With r²SCAN, we obtain for the (111) surface plane of monoclinic MoW2Ta [C2/m, monoclinic] a surface energy of 3.59 J/m².
Calculations on the C interstitial (C_i) in tetragonal Pd6LaCa [P4/mmm, tetragonal] with r²SCAN yield a C binding energy (one added atom) of 0.65 eV, a ΔV on adding one C atom of 4.6 Å3 and a change in total magnetization of the cell upon insertion of one C atom of 0.00 μ_B.
Calculations on monoclinic strontium peroxide [C2/c, monoclinic] with r²SCAN yield a calculated density of 4.53 g/cc, an E_hull (compound itself excluded from the hull) of -104 meV per atom and a cohesive energy of 4.59 eV/atom. Experiment gives SrO2 (tetragonal, I4/mmm) a density of 4.78 g/cm³ (298 K).
With r²SCAN, we obtain for Mn3CoSi6 [P-4c2] a max. atomic moment of 1.05 μ_B, a magnetic polarization J of 0.19 T, a magnitude of the spin polarization at the Fermi level of 100 % and an energy by which FM order is favored over the best competing order of 5 meV per magnetic atom.
Calculations on AgCuZnSiSe4 [I-4] with HSE06 yield a theoretical energy gap of 1.92 eV.
With HSE06, we obtain for orthorhombic InLa3S6 [P21212, orthorhombic] a theoretical energy gap of 1.82 eV.
With an optimally tuned hybrid with spin-orbit coupling, we obtain for monoclinic GaLaTe2 [P21/m, monoclinic] a theoretical energy gap of 1.44 eV.
With r²SCAN, we obtain for the H interstitial (H_i) in orthorhombic RhTiAs [Pnma, orthorhombic] (remark: in a cell of 24 atoms) a H binding energy (one added atom) of -0.64 eV and a ΔV on adding one H atom of 2.4 Å3.
With r²SCAN+rVV10, we obtain for cubic antimony arsenide [P213, cubic] a calculated density of 5.80 g/cc, an E_hull (compound itself excluded from the hull) of 50 meV per atom and a cohesive energy of 2.89 eV/atom. In experiments on SbAs (allemontite, R-3m), the density is 6 g/cm³.
Calculations on the (001) surface plane of triclinic Sr2CuO4 [P-1, triclinic] with r²SCAN+U+rVV10 yield a surface energy of 0.53 J/m².
With r²SCAN+rVV10, we obtain for hexagonal beryllium telluride [P63mc, hexagonal] an interband spacing to the next-higher band at the electron band edge of 0.17 eV, a smallest separation ΔE_min to the next band for near-edge hole states of 0.00 eV, a hole effective mass in the lightest direction of 0.55 m₀, a largest principal effective mass of holes of 0.83 m₀, an energy separation between the VBM and the opposite-spin valence band edge of 0.00 eV and an energy separation between the highest and second-highest valence bands at the VBM k-point of 0.00 eV.
With r²SCAN, we obtain for monoclinic Sc2Se2S [C2/m, monoclinic] a B0 of 55 GPa.
With r²SCAN, we obtain for orthorhombic YGe [Pnma, orthorhombic] a shear modulus G of 63 GPa and a Young's modulus E of 151 GPa.
With r²SCAN, we obtain for CsNaSr6Nb16O32 [Pm] a ΔHf of -2.80 eV/atom.
Calculations on orthorhombic Sc5Sb4Te [Immm, orthorhombic] with r²SCAN+rVV10 yield a calculated density of 5.55 g/cc, an E_hull (compound itself excluded from the hull) of 5 meV per atom, a cohesive energy of 4.67 eV/atom and a density of states at the Fermi level of 0.25 per eV per atom.
Calculations on monoclinic Ga4Au7Ni12 [C2/m, monoclinic] with r²SCAN (remark: the magnetic order is undecided) yield a net magnetic moment μ of 0.17 Bohr magnetons per atom.
With r²SCAN, we obtain for monoclinic Al2CuLiS4 [Pc, monoclinic] a ΔHf of -1.22 eV/atom.
Calculations on tetragonal Pd33Se4 [P4/mmm, tetragonal] with r²SCAN+rVV10 yield a shear modulus G of 40 GPa and a Young's modulus E of 113 GPa.
Calculations on orthorhombic CuSc2S [Cmcm, orthorhombic] with r²SCAN+rVV10 yield a shear modulus G of 52 GPa and a Young's modulus E of 132 GPa.
With r²SCAN+rVV10, we obtain for triclinic KSbF5 [P1, triclinic] a calculated density of 3.75 g/cc and a cohesive energy of 3.91 eV/atom.
With r²SCAN, we obtain for monoclinic Ti10Cs3O10N5 [C2/m, monoclinic] a cell volume per atom of 13.2 Å3/atom.
Calculations on orthorhombic MoCu2O4 [Fddd, orthorhombic] with r²SCAN yield a ΔHf of -1.36 eV/atom.
With HSE06 with spin-orbit coupling where it matters, at 300 K, we obtain for cubic Mg4As2Te [Fd-3m, cubic] (carriers: holes) a HSE06 hole DOS mass of 1.09 m₀.
With r²SCAN+rVV10, we obtain for the (100) surface plane of monoclinic ZnMg4O5 [C2/c, monoclinic] a surface energy of 1.21 J/m².
With HSE06, we obtain for NaTl2NbO4 [Pmn21] a ΔHf of -1.81 eV/atom.
Calculations on monoclinic Bi2Si4O11 [P2/c, monoclinic] with r²SCAN yield a net magnetic moment μ of 0.00 Bohr magnetons per atom.
Calculations on hexagonal Nb4Hf2Ge3C4 [P-6m2, hexagonal] with r²SCAN yield a calculated density of 8.99 g/cc, an E_hull (compound itself excluded from the hull) of 74 meV per atom, a cohesive energy of 6.83 eV/atom and a density of states at the Fermi level of 0.37 per eV per atom.
Calculations on Cs2Sn2O3 [I213] with r²SCAN yield a calculated density of 5.00 g/cc, an E_hull (compound itself excluded from the hull) of 10 meV per atom and a cohesive energy of 3.91 eV/atom. As measured, Cs2Sn2O3 (orthorhombic, Pnma) has a density of 4.84 g/cm³.
Calculations on Pb2LaCl2F5 [C2/m] with r²SCAN+rVV10 yield a net magnetic moment μ of 0.00 Bohr magnetons per atom.
With r²SCAN, we obtain for tetragonal Al4AgNa3O8 [P-4, tetragonal] a cell volume per atom of 12.3 Å3/atom.
Calculations on CaMgBiI [R-3m] with HSE06 yield a theoretical energy gap of 1.89 eV.
Calculations on orthorhombic Th3As5S [Pmmn, orthorhombic] with r²SCAN yield a B0 of 96 GPa.